Task: estimate the r2SCAN meta-GGA result for an In atom (neighbours O at 2.06, 2.16, 2.17 and 2.21 Å; H at 1.78 Å; nearest metal Zn at 3.09 Å; 1.78 Å from the defect) at interstitial H (charge -1; as H on metal; nearest metals In at 1.8 Å, In at 2.3 Å, Zn at 2.4 Å, Zn at 3.0 Å and Zn at 3.1 Å) in a-In–Ga–Zn–O with cation ratio In:Ga:Zn = 2:1:1 (remark: such values missed their lab check, which had only other elements; a learned potential made the glass; usually not the lowest form at this charge).
Answer: C_Q(¹¹⁵In) 198 MHz and EFG tensor asymmetry 0.72

Task: estimate the HSE06 on r2SCAN geometries result for an In atom (bonded to 5 O at 2.03 to 2.18 Å) in In-Zn-O in the amorphous phase (In:Zn at. ratio 5:1) (defect-free, melt-quenched sample 1) (remark: such values missed their lab check, which had only other elements; a learned potential made the glass).
Answer: C_Q(¹¹⁵In) -248 MHz

Q: What does LAK on r2SCAN geometries give for an In atom (neighbours O at 2.11, 2.16, 2.17, 2.17 and 2.23 Å; H at 2.00 Å; nearest metal In at 3.19 Å; 2.0 Å from the defect) at an O vacancy holding two H (charge 0; as two H on metals; the missing O was bonded to 4 In; nearest metals In at 2.1 Å, In at 2.2 Å, In at 2.3 Å, In at 2.3 Å and In at 3.4 Å) in a-In–Ga–Zn–O with cation ratio In:Ga:Zn = 10:1:1 (remark: such values missed their lab check, which had only other elements; a learned potential made the glass)?
A: The C_Q(¹¹⁵In) is 76 MHz and the EFG tensor asymmetry is 0.58.

Q: What does r2SCAN meta-GGA give for an In atom (bonded to 6 O; 3.90 Å from the defect) at an O vacancy holding two H (charge +2; as one H on metal and a hydroxyl; the missing O was bonded to 4 In; nearest metals In at 2.0 Å, In at 2.3 Å, In at 2.4 Å, In at 3.0 Å and In at 3.7 Å) in In$_2$O$_3$ with an amorphous structure (remark: such values missed their lab check, which had only other elements; a learned potential made the glass)?
A: The C_Q(¹¹⁵In) is 165 MHz and the EFG tensor asymmetry is 0.53.

Task: estimate the r2SCAN meta-GGA result for an In atom (bonded to 6 O; 3.06 Å from the defect) at an O vacancy holding one H (charge +1; as H on metal; the missing O was bonded to 1 In, 1 Ga and 1 Zn; nearest metals Ga at 2.0 Å, In at 2.1 Å, Zn at 2.7 Å, In at 3.1 Å and Ga at 3.4 Å) in amorphous InGaZnO$_4$ cooled from the melt at 270 K/ps (remark: such values missed their lab check, which had only other elements; a learned potential made the glass).
Answer: C_Q(¹¹⁵In) 167 MHz and EFG tensor asymmetry 0.40

Q: What does HSE06 on r2SCAN geometries give for an In atom (bonded to 6 O; 3.87 Å from the defect) at an O vacancy (charge 0; the missing O was bonded to 3 In; nearest metals In at 1.8 Å, In at 1.8 Å, In at 2.1 Å, Ga at 3.6 Å and Zn at 3.7 Å) in a-In–Ga–Zn–O with cation ratio In:Ga:Zn = 3:1:2 (remark: such values missed their lab check, which had only other elements; a learned potential made the glass; the sign means little, as η is near 1)?
A: The C_Q(¹¹⁵In) is -181 MHz.

Q: What does r2SCAN meta-GGA give for an In atom (bonded to 5 O; 3.16 Å from the defect) at interstitial H (charge -1; as H on metal; nearest metals Zn at 1.8 Å, In at 1.9 Å, Zn at 3.0 Å, Zn at 3.1 Å and In at 3.2 Å) in a-In–Ga–Zn–O with cation ratio In:Ga:Zn = 4:2:3 (remark: such values missed their lab check, which had only other elements; a learned potential made the glass; usually not the lowest form at this charge)?
A: The C_Q(¹¹⁵In) is -225 MHz and the EFG tensor asymmetry is 0.80.

Q: What does r2SCAN with semicore states give for an In atom (bonded to 6 O at 2.07 to 2.39 Å) in amorphous In-Ga-Zn oxide (In:Ga:Zn = 4:1:1) (defect-free, quenched sample 1) (remark: such values missed their lab check, which had only other elements; a learned potential made the glass; the sign means little, as η is near 1)?
A: The C_Q(¹¹⁵In) is -198 MHz.

Task: estimate the HSE06 on r2SCAN geometries result for an In atom (with a share of the trapped electrons; neighbours O at 2.14, 2.26, 2.36 and 2.56 Å; nearest metal Ga at 2.58 Å; 4.13 Å from the defect) at interstitial H (charge -1; as a hydroxyl; nearest metals Ga at 2.6 Å, Ga at 2.6 Å, Ga at 2.7 Å, Ga at 2.8 Å and Ga at 2.8 Å) in In-Ga-O in the amorphous phase (In:Ga at. ratio 1:5) (remark: such values missed their lab check, which had only other elements; a learned potential made the glass; metals trap two of the electrons, and in HSE06 such forms are almost never as stable as charge +1; includes a lasting rearrangement of the glass).
Answer: C_Q(¹¹⁵In) -395 MHz and EFG tensor asymmetry 0.34

Q: What does HSE06 on r2SCAN geometries give for an In atom (bonded to 4 O; to 5 O without the defect; 2.17 Å from the defect) at an O vacancy holding one H (charge -1; as H on metal; the missing O was bonded to 4 In; nearest metals Ga at 1.6 Å, In at 2.2 Å, In at 2.3 Å, In at 2.6 Å and In at 3.7 Å) in In-Ga-O in the amorphous phase (In:Ga at. ratio 3:1) (remark: such values missed their lab check, which had only other elements; a learned potential made the glass; it may ionize in a larger cell; metals trap two of the electrons, and in HSE06 such forms are almost never as stable as charge +1)?
A: The C_Q(¹¹⁵In) is 345 MHz.

Q: What does HSE06 on r2SCAN geometries give for an In atom (bonded to 5 O and 1 H; to 6 O without the defect; 1.97 Å from the defect) at an O vacancy holding one H (charge +1; as H on metal; the missing O was bonded to 2 In and 1 Ga; nearest metals In at 1.9 Å, In at 2.1 Å, Ga at 2.6 Å, Ga at 3.1 Å and Ga at 3.3 Å) in In-Ga-O in the amorphous phase (In:Ga at. ratio 2:1) (remark: such values missed their lab check, which had only other elements; a learned potential made the glass; the sign means little, as η is near 1)?
A: The C_Q(¹¹⁵In) is 206 MHz.

Q: What does LAK on r2SCAN geometries give for an In atom (bonded to 5 O at 2.07 to 2.27 Å) in In-Ga-O in the amorphous phase (In:Ga at. ratio 1:1) (defect-free, melt-quenched sample 3) (remark: such values missed their lab check, which had only other elements; a learned potential made the glass)?
A: The C_Q(¹¹⁵In) is -150 MHz.

Task: estimate the LAK on r2SCAN geometries result for an In atom (bonded to 5 O; 3.07 Å from the defect) at interstitial H (charge -1; as a hydroxyl; nearest metals Zn at 2.4 Å, In at 2.6 Å, In at 2.8 Å, In at 2.9 Å and In at 3.1 Å) in a-In–Ga–Zn–O with cation ratio In:Ga:Zn = 5:1:6 (remark: such values missed their lab check, which had only other elements; a learned potential made the glass; metals trap two of the electrons, and in HSE06 such forms are almost never as stable as charge +1; includes a lasting rearrangement of the glass; the sign means little, as η is near 1).
Answer: C_Q(¹¹⁵In) -212 MHz

Task: estimate the HSE06 on r2SCAN geometries result for an In atom (bonded to 5 O at 2.07 to 2.29 Å) in In-Zn-O in the amorphous phase (In:Zn at. ratio 1:1) (defect-free, melt-quenched sample 4) (remark: such values missed their lab check, which had only other elements; a learned potential made the glass).
Answer: C_Q(¹¹⁵In) -198 MHz

Q: What does LAK on r2SCAN geometries give for an In atom (bonded to 5 O; 3.11 Å from the defect) at an O vacancy holding two H (charge +2; as one H on metal and a hydroxyl; the missing O was bonded to 3 Ga; nearest metals Ga at 1.8 Å, Ga at 2.4 Å, Ga at 2.8 Å, Ga at 2.9 Å and Ga at 3.1 Å) in a-In–Ga–Zn–O with cation ratio In:Ga:Zn = 1:4:1 (remark: such values missed their lab check, which had only other elements; a learned potential made the glass)?
A: The C_Q(¹¹⁵In) is 375 MHz.

Task: estimate the LAK on r2SCAN geometries result for an In atom (bonded to 6 O; to 5 O without the defect; 2.92 Å from the defect) at interstitial H (charge -1; as a hydroxyl; nearest metals Ga at 2.7 Å, Zn at 2.7 Å, In at 2.9 Å, In at 2.9 Å and In at 3.1 Å) in a-In–Ga–Zn–O with cation ratio In:Ga:Zn = 2:2:1 (remark: such values missed their lab check, which had only other elements; a learned potential made the glass; metals trap two of the electrons, and in HSE06 such forms are almost never as stable as charge +1).
Answer: C_Q(¹¹⁵In) -231 MHz